First-principles data

Task: estimate the r2SCAN result for ThCoSi3 [#107].
Answer: magnetic moment per atom 0.00 μB per atom

Task: estimate the r2SCAN result for rhombohedral perovskite BiAlO3.
Answer: K0 133 GPa

Q: What does r²SCAN+U give for BiCoO3 [Pnma]?
A: The E_form is -1.21 eV per atom.

Q: What does r2SCAN give for rock-salt lanthanum bismuthide?
A: The volume is 37.0 Å3/atom.

Task: estimate the G0W0@r²SCAN+U with spin-orbit coupling result for BaFeTeO6 [#149] (start: r²SCAN+U).
Answer: QP band gap Eg (G0W0 on r2SCAN+U, with SOC) 1.62 eV and spin splitting of the conduction band edge (G0W0 on r2SCAN+U with SOC) 1.13 eV

Q: What does diffusion Monte Carlo on cohesion (with LDA's fixed nodes) give for B2 magnesium oxide?
A: The E_coh (DMC) is 4.33 eV per atom.
Experimentally, MgO (Fm-3m) has a cohesive energy of 1000 kJ/mol.

Task: estimate the r2SCAN result for CsCu4S3 [#123].
Answer: K0 51 GPa

Task: estimate the r²SCAN+rVV10 result for ZnAlSbTe [R3m].
Answer: calculated Eg^dir 1.52 eV